{"compound": "ordered Hf1.5Zr0.5TiNi", "space_group": "#107", "method": "optB88-vdW", "remark": "doubtful: it includes the strain energy of another functional's geometry", "enthalpy of formation [eV per atom]": -0.20}
{"compound": "Ba2MnO4 (barium manganese oxide)", "space_group": "#139", "method": "HSE06", "remark": "not the ground state; doubtful: it includes the strain energy of another functional's geometry", "enthalpy of formation [eV per atom]": -2.36}